Calculated properties

Within r²SCAN, the (001) surface of Pd5AuAl6 [P2/m] (6.5 Å film) is found to have a specific surface energy of 1.32 J/m2.

A (010) slab of K2BaCd2Te4 [C2/m] (slab thickness = 4.6 Å) was studied in HSE (remark: doubtful: it includes the strain energy of another functional's geometry), where its specific surface energy equals 0.25 J/m2.

Within r²SCAN, a (001) slab of RhPt3In [Cmcm] (slab thickness = 5.9 Å) is found to have a specific surface energy of 1.85 J/m2.

Within DFT-LDA, the (11-20) surface of PbS [P63/mmc] (6.1 Å film) is found to have a specific surface energy of 0.74 J/m2.